Crystal & Space group & System & Method & Remark & ρ(295 K) of a square wire, w = h = 5 nm [μΩ·cm] & ρ(295 K) of a square wire, w = h = 10 nm [μΩ·cm] & ρ(295 K) of a square wire, w = h = 20 nm [μΩ·cm] \\
\hline
YCoGe2 & Cmcm & (101) top surface, current in that plane and perpendicular to [10-1], single crystal with fully diffuse surfaces & r²SCAN + a Boltzmann size-effect model & not checked against measurements; its bulk resistivity comes from a calculation that missed its lab check & 166 & 109 & 81.5 \\